DFT results

## gaseous RuMeCl3, name: trichloro(methyl)ruthenium
binary-encounter-Bethe (BEB) theory on Hartree-Fock orbitals with an ωB97M-V threshold results
remark: not checked against measurements; Hartree-Fock's electronic state may differ from DFT's; a ground state's spin is unsure
total ionization cross section at an incident electron energy of 10 eV: 0.167 Å²
total ionization cross section at an incident electron energy of 12 eV: 0.699 Å²
total ionization cross section at an incident electron energy of 15 eV: 2.18 Å²
total ionization cross section at an incident electron energy of 20 eV: 5.99 Å²
total ionization cross section at an incident electron energy of 30 eV: 11.2 Å²
total ionization cross section at an incident electron energy of 50 eV: 15.7 Å²

## gaseous RhH(OAc)2, name: bis(acetato)hydridorhodium
binary-encounter-Bethe (BEB) theory on Hartree-Fock orbitals with an ωB97M-V threshold results
remark: not checked against measurements; Hartree-Fock's electronic state may differ from DFT's
total ionization cross section at an incident electron energy of 10 eV: 0.0615 Å²
total ionization cross section at an incident electron energy of 12 eV: 0.244 Å²
total ionization cross section at an incident electron energy of 15 eV: 1.15 Å²
total ionization cross section at an incident electron energy of 20 eV: 4.40 Å²
total ionization cross section at an incident electron energy of 30 eV: 10.3 Å²
total ionization cross section at an incident electron energy of 50 eV: 16.1 Å²

## gaseous WOCl2, name: dichlorooxotungsten
binary-encounter-Bethe (BEB) theory on Hartree-Fock orbitals with an ωB97M-V threshold results
remark: not checked against measurements; Hartree-Fock's electronic state may differ from DFT's; a ground state's spin is unsure
total ionization cross section at an incident electron energy of 10 eV: 0.0630 Å²
total ionization cross section at an incident electron energy of 12 eV: 0.218 Å²
total ionization cross section at an incident electron energy of 15 eV: 1.04 Å²
total ionization cross section at an incident electron energy of 20 eV: 3.69 Å²
total ionization cross section at an incident electron energy of 30 eV: 7.32 Å²
total ionization cross section at an incident electron energy of 50 eV: 10.4 Å²

## gaseous GeH2I2, name: diiodogermane
binary-encounter-Bethe (BEB) theory on Hartree-Fock orbitals with an ωB97M-V threshold results
remark: not checked against measurements
total ionization cross section at an incident electron energy of 10 eV: 0.120 Å²
total ionization cross section at an incident electron energy of 12 eV: 1.42 Å²
total ionization cross section at an incident electron energy of 15 eV: 4.13 Å²
total ionization cross section at an incident electron energy of 20 eV: 7.93 Å²
total ionization cross section at an incident electron energy of 30 eV: 12.2 Å²
total ionization cross section at an incident electron energy of 50 eV: 14.4 Å²

## gaseous SnCl(OEt), name: chloro(ethoxo)tin
binary-encounter-Bethe (BEB) theory on Hartree-Fock orbitals with an ωB97M-V threshold results
remark: not checked against measurements
total ionization cross section at an incident electron energy of 10 eV: 0.0212 Å²
total ionization cross section at an incident electron energy of 12 eV: 0.416 Å²
total ionization cross section at an incident electron energy of 15 eV: 1.97 Å²
total ionization cross section at an incident electron energy of 20 eV: 5.13 Å²
total ionization cross section at an incident electron energy of 30 eV: 9.51 Å²
total ionization cross section at an incident electron energy of 50 eV: 13.0 Å²

## gaseous Me2SO, name: dimethyl sulfoxide
binary-encounter-Bethe (BEB) theory on Hartree-Fock orbitals with an ωB97M-V threshold results
remark: not checked against measurements
total ionization cross section at an incident electron energy of 10 eV: 0.142 Å²
total ionization cross section at an incident electron energy of 12 eV: 0.466 Å²
total ionization cross section at an incident electron energy of 15 eV: 1.11 Å²
total ionization cross section at an incident electron energy of 20 eV: 3.04 Å²
total ionization cross section at an incident electron energy of 30 eV: 6.32 Å²
total ionization cross section at an incident electron energy of 50 eV: 9.30 Å²

## gaseous LaBr2(NH2), name: amidodibromolanthanum
binary-encounter-Bethe (BEB) theory on Hartree-Fock orbitals with an ωB97M-V threshold results
remark: not checked against measurements; Hartree-Fock's electronic state may differ from DFT's
total ionization cross section at an incident electron energy of 10 eV: 0.0496 Å²
total ionization cross section at an incident electron energy of 12 eV: 1.09 Å²
total ionization cross section at an incident electron energy of 15 eV: 3.98 Å²
total ionization cross section at an incident electron energy of 20 eV: 7.89 Å²
total ionization cross section at an incident electron energy of 30 eV: 12.3 Å²
total ionization cross section at an incident electron energy of 50 eV: 15.5 Å²

## gaseous AlH2(hmds), name: (bis(trimethylsilyl)amido)dihydridoaluminium
binary-encounter-Bethe (BEB) theory on Hartree-Fock orbitals with an ωB97M-V threshold results
remark: not checked against measurements
total ionization cross section at an incident electron energy of 10 eV: 0.187 Å²
total ionization cross section at an incident electron energy of 12 eV: 0.727 Å²
total ionization cross section at an incident electron energy of 15 eV: 3.10 Å²
total ionization cross section at an incident electron energy of 20 eV: 10.0 Å²
total ionization cross section at an incident electron energy of 30 eV: 19.7 Å²
total ionization cross section at an incident electron energy of 50 eV: 27.3 Å²